Q: What does scalar-relativistic r²SCAN give for an isolated neutral Zr–Ru atom pair (lowest-lying state found, rV(r)/(Z_1Z_2) in atomic units) (remark: not checked against measurements)?
A: The Coulomb screening function at an internuclear distance of 0.3 Å is 0.124, the Coulomb screening function at an internuclear distance of 0.35 Å is 0.0986, the Coulomb screening function at an internuclear distance of 0.4 Å is 0.0800, the Coulomb screening function at an internuclear distance of 0.45 Å is 0.0631, the Coulomb screening function at an internuclear distance of 0.5 Å is 0.0505 and the Coulomb screening function at an internuclear distance of 0.6 Å is 0.0341.

Q: What does detailed balance with unit sticking on optB88-vdW//rev-vdW-DF2 give for the CH(CH₂CH₃)CH₂CH₂CH₂CH₂ ring adsorbed on Ir(211) (remark: the same calculation in rev-vdW-DF2 missed its lab check on binding energies)?
A: The log10 of the rate constant for desorption in s⁻¹ at 200 °C is 5.1, the log10 of the rate constant for desorption in s⁻¹ at 300 °C is 7.2 and the log10 of the rate constant for desorption in s⁻¹ at 400 °C is 8.6.

Q: What does RPBE give for Rh self-diffusion along the coincidence interface of Rh(111) with Ti(0001) (near-coincidence match 16:13, rotated through 13.9°, Ti layer strained in plane by 1.6% and 1.6%) (remark: the same calculation in r2SCAN missed its lab check; an idealized interface; metastable, as the host can rebuild around the defect; the defect probably lies lower away from the interface; a lower path may exist)?
A: The activation energy in the easiest direction minus the bulk value is -0.56 eV.

Q: What does RPBE//rev-vdW-DF2 give for the reaction SiHCl2* → SiCl2* + H* on Si-terminated hexagonal MoSi2(10-11) (remark: the saddle is mainly another motion than the bond's breaking)?
A: The forward activation barrier from the adsorbed reactant is 0.00 eV.